Computed values

formula & system & method & remark & segregation energy from a substitutional site in bulk Cu (negative if bound) [eV] \\
\hline
Sb at the fcc Cu Σ5 (210)[001] symmetric tilt GB & substituting for Cu 2.6 Å from the boundary plane, one solute atom per 0.86 nm² & DFT-r2SCAN & this method missed its lab check & -0.15 \\